## Sr4Pd3Si (space group Pmm2)
r2SCAN meta-GGA results
occupation n_4d per Pd atom: 9.6
occupied Pd 4d band centre relative to EF: -2.70 eV
occupation n_3p per Si atom: 3.7
occupied Si 3p band centre relative to EF: -1.92 eV

## CoRuAs4 (space group P2/m)
r2SCAN meta-GGA results
occupation n_3d per Co atom: 7.9
centre of gravity of the occupied Co 3d states with respect to the top of the valence band: -2.02 eV
occupation n_4d per Ru atom: 7.3
centre of gravity of the occupied Ru 4d states with respect to the top of the valence band: -2.82 eV
occupation n_4s per As atom: 1.7
centre of gravity of the occupied As 4s states with respect to the top of the valence band: -11.31 eV

## Ba5Ga5Pb (space group P-6m2)
r2SCAN meta-GGA results
occupation n_5p per Ba atom: 6.0
occupied Ba 5p band centre relative to EF: -14.16 eV
occupation n_4s per Ga atom: 1.3
occupied Ga 4s band centre relative to EF: -5.84 eV
occupation n_4p per Ga atom: 2.5
occupied Ga 4p band centre relative to EF: -2.36 eV

## Eu3Ge2As4 (space group P2_1/c)
r2SCAN+rVV10 results
occupation n_5d per Eu atom: 1.5
occupation n_4f per Eu atom: 6.8
occupied Eu 4f band centre relative to EF: -0.29 eV
occupation n_4s per Ge atom: 1.3
occupied Ge 4s band centre relative to EF: -9.67 eV
occupation n_4p per Ge atom: 2.4

## Fr2LaInCl6 (space group Fm-3m)
r2SCAN+rVV10 results
occupation n_3p per Cl atom: 5.5
centre of gravity of the occupied Cl 3p states with respect to the top of the valence band: -3.19 eV

## Cr3NiSb4 (space group P-3m1)
r2SCAN meta-GGA results
occupation n_3d per Cr atom: 5.0
occupied Cr 3d band centre relative to EF: -2.32 eV
occupation n_3d per Ni atom: 8.8
occupied Ni 3d band centre relative to EF: -2.53 eV
occupation n_5s per Sb atom: 1.6
occupied Sb 5s band centre relative to EF: -9.85 eV

## Ca4Cu3Zn2As5 (space group P63/mmc)
r2SCAN meta-GGA results
occupation n_3d per Cu atom: 9.8
centre of gravity of the occupied Cu 3d states with respect to the top of the valence band: -3.60 eV
occupation n_3d per Zn atom: 10
centre of gravity of the occupied Zn 3d states with respect to the top of the valence band: -8.25 eV
occupation n_4s per As atom: 1.7
centre of gravity of the occupied As 4s states with respect to the top of the valence band: -11.83 eV

## CrTeSe (space group P2_1/m)
r2SCAN+rVV10 results
occupation n_4p per Se atom: 4.5
occupied Se 4p band centre relative to EF: -2.92 eV

## CaLa8Co2 (space group C2/m)
r2SCAN meta-GGA results
occupation n_5d per La atom: 2.4
occupied La 5d band centre relative to EF: -1.20 eV
occupation n_4f per La atom: 0.1
occupied La 4f band centre relative to EF: -1.17 eV
occupation n_3d per Co atom: 7.9
occupied Co 3d band centre relative to EF: -1.72 eV

## Ba2La2MnW2O12 (space group R-3m)
r2SCAN+U results
occupation n_5p per Ba atom: 5.9
centre of gravity of the occupied Ba 5p states with respect to the top of the valence band: -12.79 eV
occupation n_5d per La atom: 1.1
centre of gravity of the occupied La 5d states with respect to the top of the valence band: -4.52 eV
occupation n_4f per La atom: 0.2
centre of gravity of the occupied La 4f states with respect to the top of the valence band: -3.45 eV

## Ba3Fe2O5Te (space group P4/mmm)
r2SCAN meta-GGA results
occupation n_5s per Te atom: 1.8
centre of gravity of the occupied Te 5s states with respect to the top of the valence band: -9.73 eV
occupation n_5p per Te atom: 5.3
centre of gravity of the occupied Te 5p states with respect to the top of the valence band: -1.45 eV

## Mn2Al5 (space group P6_3/mmc)
r2SCAN meta-GGA results
occupation n_3d per Mn atom: 6.0
occupied Mn 3d band centre relative to EF: -2.22 eV
occupation n_3p per Al atom: 2.2
occupied Al 3p band centre relative to EF: -4.08 eV

## Ca3Ga3SbSi2O14 (space group P321)
r2SCAN meta-GGA results
occupation n_5p per Sb atom: 1.0
centre of gravity of the occupied Sb 5p states with respect to the top of the valence band: -3.97 eV
occupation n_3p per Si atom: 0.9
centre of gravity of the occupied Si 3p states with respect to the top of the valence band: -3.46 eV
occupation n_2p per O atom: 5.1
centre of gravity of the occupied O 2p states with respect to the top of the valence band: -1.97 eV

## LaHfF7 (space group P2_1)
r2SCAN meta-GGA results
occupation n_2p per F atom: 5.5
centre of gravity of the occupied F 2p states with respect to the top of the valence band: -1.39 eV

## Rb2CaThS4 (space group P2/m)
r2SCAN+rVV10 results
occupation n_4p per Rb atom: 6.0
centre of gravity of the occupied Rb 4p states with respect to the top of the valence band: -10.01 eV
occupation n_6d per Th atom: 2.3
occupation n_5f per Th atom: 0.6
centre of gravity of the occupied Th 5f states with respect to the top of the valence band: -0.87 eV
occupation n_3p per S atom: 5.0

## Na2SrMg(PO4)2 (space group P21/c)
r2SCAN meta-GGA results
occupation n_3p per P atom: 1.0
centre of gravity of the occupied P 3p states with respect to the top of the valence band: -4.80 eV
occupation n_2p per O atom: 5.2
centre of gravity of the occupied O 2p states with respect to the top of the valence band: -2.49 eV

## Mg2PdSn (space group P4/mmm)
r2SCAN meta-GGA results
occupation n_4d per Pd atom: 9.7
occupied Pd 4d band centre relative to EF: -3.38 eV
occupation n_5s per Sn atom: 1.7
occupied Sn 5s band centre relative to EF: -7.31 eV
occupation n_5p per Sn atom: 3.3
occupied Sn 5p band centre relative to EF: -3.23 eV

## HfTiFe2Rh2Al2 (space group P-4m2)
r2SCAN meta-GGA results
occupation n_5d per Hf atom: 3.1
centre of gravity of the occupied Hf 5d states with respect to the top of the valence band: -3.10 eV
occupation n_3d per Ti atom: 2.8
centre of gravity of the occupied Ti 3d states with respect to the top of the valence band: -2.44 eV
occupation n_3d per Fe atom: 7.0
centre of gravity of the occupied Fe 3d states with respect to the top of the valence band: -1.43 eV

## BaPb2Sb2 (space group R-3m)
r2SCAN+rVV10 results
occupation n_5p per Ba atom: 6.0
occupied Ba 5p band centre relative to EF: -14.02 eV
occupation n_6s per Pb atom: 1.8
occupied Pb 6s band centre relative to EF: -8.48 eV
occupation n_6p per Pb atom: 2.1
occupation n_5s per Sb atom: 1.7

## Sr3Pd3Ga2 (space group Pnma)
r2SCAN meta-GGA results
occupation n_4d per Pd atom: 9.5
occupied Pd 4d band centre relative to EF: -3.01 eV
occupation n_4s per Ga atom: 1.5
occupied Ga 4s band centre relative to EF: -6.28 eV
occupation n_4p per Ga atom: 2.6
occupied Ga 4p band centre relative to EF: -2.20 eV

## Ir5PdAl6 (space group Cmmm)
r2SCAN meta-GGA results
occupation n_5d per Ir atom: 8.2
occupied Ir 5d band centre relative to EF: -3.95 eV
occupation n_4d per Pd atom: 9.3
occupied Pd 4d band centre relative to EF: -4.61 eV
occupation n_3p per Al atom: 2.1
occupied Al 3p band centre relative to EF: -5.45 eV

## GaSbTe2 (space group R-3m)
r2SCAN+rVV10 results
occupation n_4s per Ga atom: 1.7
occupied Ga 4s band centre relative to EF: -5.09 eV
occupation n_4p per Ga atom: 1.6
occupation n_5s per Sb atom: 1.9
occupied Sb 5s band centre relative to EF: -9.40 eV
occupation n_5p per Sb atom: 2.8

## Sr3Fe2O5 (space group Cmmm)
r2SCAN+U results
occupation n_3d per Fe atom: 6.1
centre of gravity of the occupied Fe 3d states with respect to the top of the valence band: -4.03 eV
occupation n_2p per O atom: 5.3
centre of gravity of the occupied O 2p states with respect to the top of the valence band: -2.73 eV

## Ti2CuAl (space group P4/mmm)
r2SCAN meta-GGA results
occupation n_3d per Ti atom: 3.0
occupied Ti 3d band centre relative to EF: -1.58 eV
occupation n_3d per Cu atom: 9.6
occupied Cu 3d band centre relative to EF: -3.38 eV
occupation n_3p per Al atom: 2.5
occupied Al 3p band centre relative to EF: -3.09 eV

## Ba11Sb10 (space group Immm)
r2SCAN+rVV10 results
occupation n_5p per Ba atom: 6.0
occupied Ba 5p band centre relative to EF: -14.02 eV
occupation n_5s per Sb atom: 1.8
occupied Sb 5s band centre relative to EF: -8.67 eV
occupation n_5p per Sb atom: 4.5
occupied Sb 5p band centre relative to EF: -1.87 eV

## LiGaSiO4 (space group R3)
r2SCAN meta-GGA results
occupation n_4s per Ga atom: 0.5
centre of gravity of the occupied Ga 4s states with respect to the top of the valence band: -6.02 eV
occupation n_4p per Ga atom: 0.8
centre of gravity of the occupied Ga 4p states with respect to the top of the valence band: -3.59 eV
occupation n_3p per Si atom: 0.9
centre of gravity of the occupied Si 3p states with respect to the top of the valence band: -3.74 eV

## ScCr2HfS6 (space group R3)
r2SCAN meta-GGA results
occupation n_3d per Sc atom: 1.6
occupation n_3d per Cr atom: 4.7
occupied Cr 3d band centre relative to EF: -2.93 eV
occupation n_5d per Hf atom: 2.6
occupation n_3p per S atom: 4.7
occupied S 3p band centre relative to EF: -4.01 eV

## LuTc4Ge2 (space group Cmmm)
r2SCAN meta-GGA results
occupation n_5d per Lu atom: 2.1
occupied Lu 5d band centre relative to EF: -2.66 eV
occupation n_4f per Lu atom: 14
occupied Lu 4f band centre relative to EF: -5.27 eV
occupation n_4d per Tc atom: 6.1
occupied Tc 4d band centre relative to EF: -2.62 eV

## In7Sb (space group Fm-3m)
r2SCAN meta-GGA results
occupation n_5s per In atom: 1.4
occupied In 5s band centre relative to EF: -4.42 eV
occupation n_5p per In atom: 1.6
occupied In 5p band centre relative to EF: -3.79 eV
occupation n_5s per Sb atom: 1.7
occupied Sb 5s band centre relative to EF: -8.75 eV

## LiCa2Al (space group Fm-3m)
r2SCAN meta-GGA results
occupation n_3p per Al atom: 3.7
occupied Al 3p band centre relative to EF: -0.90 eV

## C17H20AlNS (space group P-1)
r2SCAN+rVV10 results
occupation n_2p per C atom: 3.0
centre of gravity of the occupied C 2p states with respect to the top of the valence band: -4.17 eV
occupation n_3p per S atom: 3.7
centre of gravity of the occupied S 3p states with respect to the top of the valence band: -3.73 eV

## Cs2Ga2Sb2O7 (space group P-3m1)
r2SCAN meta-GGA results
occupation n_5s per Sb atom: 1.4
centre of gravity of the occupied Sb 5s states with respect to the top of the valence band: -5.60 eV
occupation n_5p per Sb atom: 1.6
centre of gravity of the occupied Sb 5p states with respect to the top of the valence band: -2.57 eV
occupation n_2p per O atom: 5.0
centre of gravity of the occupied O 2p states with respect to the top of the valence band: -1.92 eV